Calculated properties

Calculations on the reaction Mo(C6H6)2* + O* → Mo(cyclo[CCHCHCHCHCH])(C6H6)* + OH* on Mo(321) with RPBE//rev-vdW-DF2 (remark: this method puts whole depositions too far uphill; an adsorbate's ring lies on the surface, and has nearly left its metal) yield a reaction energy (each species adsorbed separately) of -0.08 eV.

With hybrid DFT (HSE06), we obtain for O interstitial near the SiO$_2$/Si$_3$N$_4$ interface (5.8 Å into the amorphous SiO2 from interface 1, bonded to 1 O + 1 Si at charge 0, bonded to 2 Si at charge -2, Fermi level at the VBM of amorphous Si3N4, against O2 molecules) (remark: one site in one model; not checked against measurements) a formation energy (charge 0) of 1.79 eV.

With DD-RSH-CAM, we obtain for $\mathrm{W_{Hf}}$ in hafnium orthosilicate (I4$_1$/amd) (remark: a further charge may be stable) a highest stable charge of 2 e and a lowest stable charge of -4 e.

With RPBE, we obtain for germanium monotelluride (R3m) (polar rhombohedral structure, in compression along [0001], other stresses relaxed) (remark: past the first instability in r2SCAN) a true compressive stress (at 8% compressive strain) of 2.24 GPa, a true compressive stress (at 10% compressive strain) of 3.06 GPa, a true compressive stress (at 12% compressive strain) of 3.92 GPa, a true compressive stress (at 14% compressive strain) of 4.59 GPa, a true compressive stress (at 16% compressive strain) of 5.04 GPa and a true compressive stress (at 18% compressive strain) of 5.41 GPa.

With r2SCAN + transition-state theory, we obtain for a-In-Si-Zn-O (In:Si:Zn = 3:1:2) containing an H_i defect (mean over sites) (remark: a learned potential made the glass; not checked against measurements; in r2SCAN it would probably ionise first at some sites) a log10 of the lowest-barrier hop's rate per second (charge -1, H moves among the metals, at 100 °C) of 1.6, a log10 of the lowest-barrier hop's rate per second (charge -1, H moves among the metals, at 250 °C) of 4.9 and a log10 of the lowest-barrier hop's rate per second (charge -1, H moves among the metals, at 400 °C) of 6.7.

With r2SCAN+rVV10//rev-vdW-DF2, we obtain for CF$_2$C(OH)CHC(CF$_3$)OH adsorbed on Al/Cu-terminated η2-CuAl(001) (axes b < c < a) (remark: the same calculation in rev-vdW-DF2 missed its lab check) an adsorption energy (negative if bound) of -2.53 eV and a formation energy (against H2O(g), CH4(g), HF(g) and H2(g)) of 8.47 eV.

Calculations on a C atom (in a molecule with no bond to the surface; bonded to H, 2 C and Ru; C-C 1.41 to 1.42 Å, C-Ru 2.21 Å; one of 6 alike) of intact adsorbed (benzene)(1,3-cyclohexadiene)ruthenium on hydroxylated α-Al$_2$O$_3$(0001) (15.3 bridging OH/nm²) (coverage 0.73 per nm²) with r2SCAN on r2SCAN+rVV10 geometries yield a Bader charge of C (ground state) of -0.11 e, a Bader charge of C (with the core hole, counting its charge) of -1.25 e, an adsorbate's gain of Bader electrons with the core hole (which overstates the charge transfer) of 0.05 and a range of the initial-state C 1s shifts over the like atoms (highest less lowest) of 0.20 eV.

Calculations on Re adatom on freestanding 1T-PtSe$_2$ (monolayer) with an isolated Pt vacancy with RPBE on r2SCAN+rVV10 geometries (remark: not checked against measurements; the top is a crossing of two electronic states; a trap on the path costs more to leave; from below, a trap on the path costs more to leave) yield a barrier to pass through the sheet from where it lands (from below) of 3.02 eV.

With PBEsol with a finer k-mesh on r2SCAN+rVV10 geometries, we obtain for (111)-oriented polar orthorhombic ZrO$_2$ (space group Pca2_1) between short-circuited (0001)-oriented ruthenium electrodes (6 cation planes thick, hcp Ru strained to fit the film, abrupt single-domain model, polarization counted from cubic fluorite, polarized from bottom to top, with one O vacancy just above cation plane 5 from the bottom (by its place in the cubic fluorite), on a site that is fourfold in the bulk, one per 46 Å², neutral cell) (remark: not checked against measurements) a vacancy formation energy (relative to O2 at 0 K, uncorrected) of 5.49 eV.

Calculations on a freestanding 1.25 nm thick membrane with (101) surface orientation, made of iridium monosilicide (Pnma) (18 atomic layers, both faces Ir-terminated and cut 0.21 Å above the next Si layer) with RPBE on rescaled r2SCAN geometries (remark: functionals differ widely on its moments) yield a largest atomic magnetic moment of 0.00 μB.

With HSE06-D3(BJ)//r2SCAN+rVV10, we obtain for the reaction Ga(NH2)3* → Ga vacancy + Ga(NH2)3(g) at a top Ga atom (originally bonded to 5 F) on GaF$_3$(01-12) at its fivefold site (2.01 nm² cell) (remark: not checked against measurements) a desorption energy of the etch product of 5.71 eV.

Calculations on β-phase Si$_3$N$_4$(10-10) with 4.5 nm⁻² NH$_2$ and 4.5 nm⁻² NH, with 0.8 nm⁻² NH$_2$ exchanged for Br (1.32 nm² cell) with r2SCAN+rVV10 yield a mean Bader charge before the modification (surface Si bonded to 1 Br of the added atoms) of 3.21 e, a mean Bader charge after the modification (surface Si bonded to 1 Br of the added atoms) of 3.11 e, a mean length of the intact back bonds to N before the modification (surface Si bonded to 1 Br of the added atoms) of 1.733 Å and a mean length of the intact back bonds to N after the modification (surface Si bonded to 1 Br of the added atoms) of 1.715 Å.

Calculations on the reaction O(surface) + 2 HCl(g) → 2 Cl(surface) + H2O(g) on initially bare tetragonal SrTiO3(001), SrO-ended, after replacing 2.5 O per nm² by 2 Cl each (1.21 nm² cell) with RPBE//r2SCAN+rVV10 (remark: not checked against measurements; a rebuilt layer, which a real surface needn't reach) yield a mean reaction energy (from zero up to this coverage) of -2.86 eV and a mean reaction energy (from 0.8 per nm² up to this coverage) of -2.62 eV.

Calculations on $\mathrm{V_{Mo}}$-$\mathrm{B_{i}}$ in moly disilicide (I4/mmm) (in a hole beside the vacant site) with RPBE (remark: not checked against measurements) yield a formation energy relative to that of off-center B on Mo's site of -0.57 eV, a formation energy relative to that of B's most stable site (extreme Mo-rich limit, where a native defect costs no energy) of 6.82 eV, a formation energy relative to that of B's most stable site (extreme Si-rich limit, where a native defect costs no energy) of 0.00 eV and a formation energy relative to that of B's most stable site (chemical potentials midway between their two extremes) of 2.80 eV.

With r2SCAN on r2SCAN+rVV10 geometries, we obtain for phosphorus-doped γ-InSe, R3m, with P substituting for 2% of the Se atoms (3.4×10²⁰ /cm³) (bulk layered crystal, periodic array of neutral dopants, site beside 3 In (in its layer's lower half, along z), at the undoped r2SCAN+rVV10 lattice, site symmetry 3m, no spin-orbit coupling) (remark: the same calculation in HSE06 missed its lab check; another form is close in energy, and other methods may prefer it) a computed change in the band gap on doping (between the host-like band edges) of -0.053 eV.

Calculations on a Hf atom (in C6H18HfN3; bonded to 3 N, and to 3 N of the surface) of the adsorbed product of the step N-H* + Hf(NMe2)4 → N-Hf(NMe2)3* + HNMe2 on θ-TaN(0001), with a full layer of NH in the places of the next N (coverage 1.12 per nm²) with r2SCAN ΔSCF on r2SCAN+rVV10 geometries (remark: not checked against measurements; an idealized termination; the program warned about the relaxation's electronic state; the slab is probably too thin, so it may be 0.4 eV off; the product may have lower forms; less sure for a transition metal in a compound) yield a core-level Hf 4f7/2 binding-energy shift (relative to Hf bonded to 4 N in gaseous Hf(NMe2)4, after adding the adsorbate-free surface's work function) of -2.17 eV, an initial-state part of the Hf 4f7/2 shift (relative to Hf bonded to 4 N in gaseous Hf(NMe2)4, after adding the adsorbate-free surface's work function) of -0.31 eV and a final-state (screening) part of the Hf 4f7/2 shift (relative to Hf bonded to 4 N in gaseous Hf(NMe2)4, after adding the adsorbate-free surface's work function) of -1.86 eV.